Relaxed structures from a DFT study of the gas-phase protolysis WH(O)2Cl + H2 → WH2(O)2 + HCl

They can include metastable forms and fragments. Learned potentials proposed many of the starting structures.

The products' complex (1 Cl, 3 H, 2 O and 1 W atoms, singlet), relaxed in ωB97X-D3(BJ):
7
pbc="F F F"
W 0.714 -0.133 -0.222
Cl -1.963 0.117 0.001
H -0.2 -0.641 -1.604
O 1.592 -1.522 0.191
O 1.746 1.05 -0.861
H -2.169 0.606 1.173
H 0.28 0.523 1.321
